* Sn3S2SeTe3 (space group R3): r2SCAN+rVV10 volume 28.3 Å³ per atom
* ZnMg2O3 (space group C2/c): PET-OMat-S+D3(BJ) (machine-learned potential) volume 9.5 Å³ per atom